monoclinic ZrO2 (P21/c), Mo on Zr's site, charge +1, spin 1/2, about C1 symmetry, nucleus: Zr with 7 O at 2.05 to 2.27 Å, 3.43 Å from the atom with the most spin
functional: HSE06
remark: hardly checked against measurements for such a metal; the isotropic part lacks core polarization
axial ⁹¹Zr hyperfine coupling b (A∥ = a + 2b): -1.32 MHz